First-principles data

compound & space group & case & expt. & theory & remark & result \\
\hline
B2 CoFe & #221 & -3% biaxial strain in the (001) plane & unstrained CoFe (Pm-3m): ordered moment = 2.8 μB (for Fe, ordered alloy, approximate, neutron diffraction and magnetization) & DFT (r2SCAN) & - & density of states within about 0.2 eV of the Fermi energy 0.402 states/eV per atom; Fermi-surface average of vF 5.945 10⁵ m/s; spin polarisation near the Fermi level -37.66 %; maximum local spin moment 2.941 μB \\
cubic Mo & #229 & - & shear modulus = 126 GPa (bcc), Young's modulus = 325 GPa (bcc, 298 K), C11 = 460 GPa (bcc, single crystal, 298 K), C12 = 176 GPa (bcc, single crystal, 298 K) & WC & - & density of states within about 0.2 eV of the Fermi energy 0.615 states/eV per atom; Fermi-surface average of vF 8.008 10⁵ m/s; polycrystalline shear modulus in the Voigt-Reuss-Hill approximation 124.2 GPa; Hill Young's modulus EH 324.3 GPa; elastic stiffness coefficient c11 490.2 GPa; elastic stiffness coefficient c12 171.7 GPa \\
MgI₂ & - & two-dimensional structure, -1.6% uniaxial strain in its plane, at right angles to a shortest lattice vector & - & HSE06@PBE & - & computed minimum vertical band gap 5.058 eV \\
orthorhombic Ti₂IrCo₂Al & #38 & -0.75% biaxial strain in the (100) plane & - & DFT (PBEsol) & - & longest center-to-vertex distance in the Al coordination polyhedron 2.779 Å; relative change in the (100) interplanar spacing 0.860 % \\
tetragonal Tl₃BrI₂ & #123 & - & - & PET-OMAD-S (machine-learned potential) & - & elastic stiffness coefficient c44 7.06 GPa \\
antifluorite Li₂Se & - & - & density = 2.91 g/cm³, a = 6.02 Å (anti-fluorite, 298 K) & DFT (PBEsol) & - & D_calc 2.933 g/cm3; mean NN distance 2.575 Å; unit-cell parameter a 5.946 Å; mean bond length between the Li site and its 4 nearest neighbours 2.575 Å \\
trigonal Co₂PtSi₆ & #164 & - & - & MACE-MPA-0 (machine-learned potential) & - & volume 14.1 Å3/atom \\
monoclinic Sn₃SiO₈ & #12 & - & - & DFT (PBE) & doubtful & low-frequency dielectric constant 14.7 \\
monoclinic HfMo₃N₄ & #12 & - & - & DFT (PBE) & - & density of states within about 0.2 eV of the Fermi energy 0.375 states/eV per atom \\
trigonal Hg₆S₅Se & #156 & - & - & PET-MAD-S 1.6 (machine-learned potential) & without LO-TO splitting & top zone-centre optical mode 275 cm^-1 \\
CoRhS₂Br₂ & - & two-dimensional structure, on the lattice of CoCrS2Br2 & - & DFT (LDA) & - & density of states within about 0.2 eV of the Fermi energy 0.248 states/eV per atom \\
rhombohedral InSbSeTe₂ & #160 & -4.5% biaxial strain in the (0001) plane & - & PBE+D3(BJ) & - & unit-cell parameter a 3.998 Å; c lattice constant 30.10 Å; D_calc 6.823 g/cm3; mean NN distance 2.891 Å; smallest first-neighbour distance of indium 2.846 Å; longest center-to-vertex distance in the In coordination polyhedron 2.885 Å \\
cubic WGeO₄ & #216 & at 1.5 GPa & - & DFT (PBEsol) & - & computed energy gap 2.79 eV \\
tetragonal Co₂PtPd & #139 & - & - & DFT (PBE) & - & c-axis Drude plasma frequency 6.058 eV; direction-averaged ρλ 6.882 10⁻¹⁶ Ω m²; resistivity–mean free path product in the basal plane 6.734 10⁻¹⁶ Ω m²; ρλ along the c-axis 7.200 10⁻¹⁶ Ω m² \\
orthorhombic Al₄PAs₂Sb & #25 & -0.5% uniaxial strain along [001] & - & MACE-MPA-0 (machine-learned potential) & - & volume 24.0 Å3/atom \\
Hf3ZrS8 & Pmm2 & - & - & SevenNet-l3i5 (machine-learned potential) & - & formation energy -1.33 eV/atom \\
trigonal CSi₅ & #156 & - & - & DFT (LDA) & doubtful: it includes the strain energy of another functional's geometry & formation energy 0.28 eV/atom \\
hexagonal CsCrSe₂O₆ & #186 & - & - & PBE+U & - & magnetic moment per atom 0.30 μB per atom \\
tetragonal LaBiGa₂S₆ & #123 & - & - & DFT (PBE) & - & density of states within about 0.2 eV of the Fermi energy 0.227 states/eV per atom \\
Sc3Al2N5 & C2/m & - & - & DFT (LDA) & - & computed minimum vertical band gap 1.323 eV \\
MoAl5 & P6322 & - & - & LAK & - & formation energy -0.28 eV/atom \\
hexagonal NaMg₁₄Nb & #187 & +3% biaxial strain in the (11-20) plane & - & DFT (PBEsol) & - & density of states within about 0.4 eV of the Fermi energy 0.563 states/eV per atom; mean in-plane normal stress in the tension-positive convention 2.118 GPa \\
orthorhombic BiSbO₄ & #65 & +2.4% uniaxial strain along [010] & - & DFT (PBE) & - & unit-cell parameter a 7.201 Å; b-axis length 7.612 Å; c lattice constant 3.292 Å; D_calc 7.264 g/cm3; mean NN distance 2.075 Å; smallest first-neighbour distance of antimony 1.978 Å \\
rhombohedral CuZnSe₂ & #160 & +1% biaxial strain in the (0001) plane & - & LAK & - & density of states within about 0.2 eV of the Fermi energy 0.503 states/eV per atom; Fermi-surface average of vF 4.355 10⁵ m/s \\